Computed values

B3LYP-D4/C-PCM with 12 explicit outer waters predicts that [Ba(H2PO4)(H2O)7]⁺(aq) (dodecahedral, singlet, ligand bound by 1 phosphoryl O, protonated at phosphoryl O ×2; ligand, in any protonation state: phosphate) has an avg. d(Ba–O_phosphoryl) of 2.706 Å, an average Ba–O_w bond distance of 2.874 Å, a n_HB donated to outer-shell waters of 12 and a number of H-bonds accepted from outer-shell waters of 7.